Computed values

We ran r²SCAN on rhombohedral Lu₂Co₃Al (R-3m, rhombohedral) and found that its theoretical density is 9.75 g/cm3, its E_hull (compound itself excluded from the hull) is 15 meV/atom, its E_coh is 4.71 eV atom⁻¹ and its density of states at the Fermi energy is 0.67 per eV per atom.
We ran r²SCAN on orthorhombic ReCoBe (Imma, orthorhombic) and found that its magnetization M is 0.30 μB per atom.
When hexagonal Nb₃Se₄(11-20) (P6₃/m, hexagonal) is calculated with r²SCAN, the E_surf is 0.73 J/m2.
We ran a photovoltaic cell's simulation (drift-diffusion, with HSE06's gap and AMSET on r²SCAN's bands) on rhombohedral Ag₃BiTe₃ (R-3, rhombohedral) and found that its power conversion efficiency under lamp illumination is 0 %.
When Ga2AlAsS3 (Cm) is calculated with AFQMC on cohesion (against r²SCAN+rVV10), the ΔE_coh (AFQMC − DFT) is -0.05 eV atom⁻¹.
When hexagonal Mn₂Sn₃O₈ (P6₃mc, hexagonal) is calculated with r²SCAN+U, the shear modulus μ is 49 GPa and the Young modulus is 130 GPa.
When Sr5CaO6 (C2/m) is calculated with r²SCAN, the theoretical density is 4.78 g/cm3, the E_hull (compound itself excluded from the hull) is 17 meV/atom and the E_coh is 5.34 eV atom⁻¹.
When Mg4Nb2O9 (P-3c1) (gap: G0W0) is calculated with the Bethe-Salpeter equation (on r²SCAN's bands, from G0W0's gap), the computed energy of the lowest optically active exciton (with E_g from G0W0) is 5.06 eV.